DFT results

## trigonal Si3N4(10-10) covered by cubic TaN(100)
r²SCAN+rVV10 results
remark: this method failed a lab check: work of separation
work of separation (WoS): 2.75 J/m^2